crystal & space group & method & remark & result \\
\hline
hexagonal PtMg$_3$Y$_3$Si$_2$ & P-62m, #189 & r2SCAN & - & L* 74; CIELAB red-green coordinate a* 8; b* -5; chroma in the CIE L*a*b* colour space 9 \\
tetragonal AgY$_2$Ge$_2$ & P4/mbm, #127 & r2SCAN & metallic, and in good metals electrons carry most of the heat & ratio of bulk modulus to shear modulus 1.68; P-wave velocity V$_P$ 4.79 km s⁻¹; sound velocity v$_T$ (shear mode) 2.76 km s⁻¹; mean sound velocity v$_m$ 3.07 km s⁻¹; Debye characteristic temperature 327 K; κ$_{ph}$,min 0.74 W m⁻¹ K⁻¹ \\
Sc6In3Ga & P21/m & r2SCAN & - & Sc 3d orbital occupancy per atom 1.9; scandium 3d band centre (filled states only, Fermi level at zero) -1.32 eV; In 5s orbital occupancy per atom 1.2; indium 5s band centre (filled states only, Fermi level at zero) -5.92 eV; In 5p orbital occupancy per atom 2.6; indium 5p band centre (filled states only, Fermi level at zero) -2.23 eV \\
Sr2Au4In3Al & P-4m2 & r2SCAN & - & 400–700 nm absorption cross section per volume of a sphere in water in the small-particle limit 26 μm²/μm³; 700–1350 nm absorption cross section per volume of a sphere in water in the small-particle limit 4.9 μm²/μm³ \\